scattering in proportion to the density of states in r2SCAN gives orthorhombic Cs₂AuBi (Cmcm) (temperature: 600, doping: 19) a thermoelectric power for 10¹⁹ electrons/cm³ at 600 K in the DOS scattering model of -332 μV/K and a Seebeck coefficient α at nh = 10¹⁹ cm⁻³ and T = 600 K with relaxation time τ ∝ 1/DOS of 431 μV/K.